Simulation summary

Task: estimate the r²SCAN+rVV10 result for Rb$_{12}$O$_5$F$_2$ [C2/m].
Answer: formation energy -1.45 eV per atom

Q: What does DFT-r2SCAN give for SrGa$_2$(SeO$_3$)$_4$ [P$\bar{1}$]?
A: The formation energy is -1.49 eV per atom.

Q: What does DFT-r2SCAN give for Sc$_3$Ni$_2$Ag$_3$ [P$\bar{6}$2m]?
A: The formation energy is -0.34 eV per atom.

Task: estimate the r²SCAN+rVV10 result for La6Sn2SbSe3 [C2/m].
Answer: formation energy -1.70 eV per atom

Task: estimate the DFT-r2SCAN result for Sc4Ni2Sn5 [P2/m].
Answer: formation energy -0.54 eV per atom

Task: estimate the DFT-r2SCAN result for CaAl4S7 [Pmn21].
Answer: formation energy -1.41 eV per atom

Q: What does DFT-r2SCAN give for Dy3Cu3Sb4 [I-43d]?
A: The formation energy is -0.84 eV per atom.

Q: What does DFT-r2SCAN give for Ba$_5$Sr [Cmmm]?
A: The formation energy is -0.02 eV per atom.

Task: estimate the DFT-r2SCAN result for Zr$_6$CoCu [I4/mmm].
Answer: formation energy -0.10 eV per atom

Task: estimate the DFT-r2SCAN result for Ti$_3$Ni$_{12}$Al [P4/mmm].
Answer: formation energy -0.46 eV per atom

Task: estimate the DFT-r2SCAN result for Ca$_3$Pd$_2$Ag$_4$ [C2/m].
Answer: formation energy -0.36 eV per atom

Task: estimate the r²SCAN+rVV10 result for Sr3Pb3SnS8 [R-3m].
Answer: formation energy -1.33 eV per atom

Task: estimate the r²SCAN+rVV10 result for AgSn4Se5 [I4/m].
Answer: formation energy -0.39 eV per atom

Q: What does DFT-r2SCAN give for Zr$_6$CuSn$_2$ [P$\bar{6}$2m]?
A: The formation energy is -0.41 eV per atom.

Task: estimate the r²SCAN+U result for Rb$_3$Mo$_{10}$O$_{30}$ [C2/m].
Answer: formation energy -2.01 eV per atom

Task: estimate the r²SCAN+rVV10 result for BaPtAuSb$_2$ [P2$_1$/m].
Answer: formation energy -0.83 eV per atom

Q: What does r²SCAN+rVV10 give for SrInSnBi [Pmmm]?
A: The formation energy is -0.47 eV per atom.

Task: estimate the r²SCAN+U+rVV10 result for RbCaVBr6 [P312].
Answer: formation energy -1.65 eV per atom

Task: estimate the DFT-r2SCAN result for La$_2$Al$_3$Ge [P$\bar{6}$m2].
Answer: formation energy -0.65 eV per atom

Q: What does r²SCAN+rVV10 give for Rb$_2$Ge$_3$Br$_8$ [C2/m]?
A: The formation energy is -0.99 eV per atom.

Q: What does r²SCAN+rVV10 give for DyPaS$_4$ [P2/m]?
A: The formation energy is -2.00 eV per atom.

Task: estimate the DFT-r2SCAN result for LaCuZn$_2$ [F$\bar{4}$3m].
Answer: formation energy -0.18 eV per atom

Q: What does r²SCAN+rVV10 give for C$_{14}$H$_9$Cl$_3$N$_2$OS [P$\bar{1}$]?
A: The formation energy is -0.10 eV per atom.

Task: estimate the r²SCAN+rVV10 result for TlScGeSe$_3$ [P2$_1$/m].
Answer: formation energy -1.04 eV per atom

Task: estimate the DFT-r2SCAN result for Sc3CuSn3 [C2/m].
Answer: formation energy -0.57 eV per atom

Q: What does r²SCAN+rVV10 give for AgAl$_5$Se$_8$ [P$\bar{4}$2m]?
A: The formation energy is -0.90 eV per atom.

Task: estimate the DFT-r2SCAN result for CaAgZn$_{10}$ [Pmmm].
Answer: formation energy -0.09 eV per atom

Q: What does DFT-r2SCAN give for Co$_{19}$Ge$_{12}$ [P1]?
A: The formation energy is -0.02 eV per atom.

Task: estimate the DFT-r2SCAN result for FeCoGe4 [Cmmm].
Answer: formation energy 0.11 eV per atom

Q: What does r²SCAN+rVV10 give for NaTl3In2Br6 [C2/m]?
A: The formation energy is -0.98 eV per atom.

Q: What does r²SCAN+rVV10 give for Ba$_3$Pt$_2$Sb$_4$ [C2/m]?
A: The formation energy is -1.03 eV per atom.

Task: estimate the DFT-r2SCAN result for La$_4$Pt$_7$ [C222].
Answer: formation energy -1.19 eV per atom